Nb6ZnSn (Cmmm) / DFT-r2SCAN / Fermi-level DOS including spin-orbit effects 0.63 per eV per atom